## Cd2HgS4Sn in I-4
DFT-r2SCAN results
remark: doubtful: the cell and its end members may not have kept one structure
mixing enthalpy with respect to I-42m SnHg3S4 and I-42m SnCd3S4: 2.140 meV atom⁻¹